| formula | symmetry | functional | result |
|---|---|---|---|
| tetragonal Fe3MnHf4 | P4/mmm, no. 123 | r²SCAN | nearest-neighbour Hf–Fe distance 2.71 Å; nearest-neighbour Hf–Mn distance 2.81 Å |
| orthorhombic GaTa | Cmcm, no. 63 | r²SCAN | nearest-neighbour Ga–Ga distance 2.42 Å; nearest-neighbour Ta–Ga distance 2.61 Å |
| La2VN3 | Immm | r²SCAN | nearest-neighbour V–N distance 1.96 Å; nearest-neighbour La–N distance 2.61 Å |
| tetragonal CuRhCaSi2 | I-4m2, no. 119 | r²SCAN | nearest-neighbour Cu–Si distance 2.39 Å; nearest-neighbour Rh–Si distance 2.39 Å; nearest-neighbour Ca–Si distance 3.12 Å |
| Tl2TeI4Cl2 | C2/m | r2SCAN+rVV10 | nearest-neighbour Te–Cl distance 2.54 Å; nearest-neighbour Te–I distance 2.93 Å; nearest-neighbour Tl–Cl distance 3.22 Å |
| hexagonal Al9NiMg | P63/mmc, no. 194 | r²SCAN | nearest-neighbour Ni–Al distance 2.42 Å; nearest-neighbour Mg–Al distance 3.18 Å |
| cubic Ru4Er3Ge13 | Pm-3n, no. 223 | r²SCAN | nearest-neighbour Ru–Ge distance 2.46 Å; nearest-neighbour Ge–Ge distance 2.62 Å; nearest-neighbour Er–Ge distance 3.16 Å |
| tetragonal Rh2RuNbH | P4/mmm, no. 123 | r²SCAN | nearest-neighbour Rh–H distance 1.94 Å; nearest-neighbour Ru–H distance 1.99 Å; nearest-neighbour Nb–Ru distance 2.74 Å |
| orthorhombic Na5IO4Cl2 | Amm2, no. 38 | r²SCAN | nearest-neighbour I–O distance 1.85 Å; nearest-neighbour Na–O distance 2.31 Å; nearest-neighbour Na–Cl distance 2.69 Å |
| monoclinic ReHgK2Cl8 | P2/m, no. 10 | r2SCAN+rVV10 | nearest-neighbour Hg–Cl distance 2.34 Å; nearest-neighbour Re–Cl distance 2.35 Å; nearest-neighbour K–Cl distance 3.00 Å |
| orthorhombic PuOCl2 | Immm, no. 71 | r2SCAN+rVV10 | nearest-neighbour Pu–O distance 2.05 Å; nearest-neighbour Pu–Cl distance 2.72 Å |
| MnTiV2O6 | P1 | r2SCAN+U | nearest-neighbour Ti–O distance 1.89 Å; nearest-neighbour V–O distance 1.92 Å; nearest-neighbour Mn–O distance 2.06 Å |
| tetragonal SnAg3Ba | I4mm, no. 107 | r²SCAN | nearest-neighbour Ag–Sn distance 2.75 Å; nearest-neighbour Ba–Ag distance 3.56 Å |
| monoclinic Na2S3 | C2/c, no. 15 | r²SCAN | nearest-neighbour S–S distance 2.10 Å; nearest-neighbour Na–S distance 2.85 Å |
| tetragonal GaZn2Zr2 | P4/mbm, no. 127 | r²SCAN | nearest-neighbour Zn–Zn distance 2.43 Å; nearest-neighbour Zn–Ga distance 2.56 Å; nearest-neighbour Zr–Zn distance 2.79 Å |
| orthorhombic MnLiOTe | Pmma, no. 51 | r²SCAN | nearest-neighbour Mn–O distance 1.89 Å; nearest-neighbour Li–O distance 1.99 Å; nearest-neighbour Mn–Te distance 2.86 Å |
| monoclinic CrAgO2 | P2/c, no. 13 | r2SCAN+U | nearest-neighbour Cr–O distance 1.99 Å; nearest-neighbour Ag–O distance 2.10 Å |
| Y2Cu2Sn | P4/mbm | r²SCAN | nearest-neighbour Cu–Cu distance 2.50 Å; nearest-neighbour Y–Cu distance 2.90 Å; nearest-neighbour Cu–Sn distance 2.95 Å |
| huntite-type YFe3(BO3)4 | R32 | r2SCAN+U | nearest-neighbour B–O distance 1.37 Å; nearest-neighbour Fe–O distance 1.98 Å; nearest-neighbour Y–O distance 2.34 Å |
| tetragonal Bi2InLa | P4/mmm, no. 123 | r2SCAN+rVV10 | nearest-neighbour In–Bi distance 3.42 Å; nearest-neighbour La–Bi distance 3.42 Å |
| monoclinic Mn12Hf | C2, no. 5 | r²SCAN | nearest-neighbour Mn–Mn distance 2.46 Å; nearest-neighbour Hf–Mn distance 2.95 Å |
| PuICl6 | C2/m | r2SCAN+rVV10 | nearest-neighbour Pu–Cl distance 2.45 Å; nearest-neighbour I–Cl distance 2.61 Å |
| tetragonal Sn3CuBa | I4mm, no. 107 | r²SCAN | nearest-neighbour Cu–Sn distance 2.64 Å; nearest-neighbour Ba–Sn distance 3.63 Å |
| cubic SnCu4Sc | F-43m, no. 216 | r²SCAN | nearest-neighbour Cu–Cu distance 2.48 Å; nearest-neighbour Cu–Sn distance 2.92 Å; nearest-neighbour Sc–Cu distance 2.92 Å |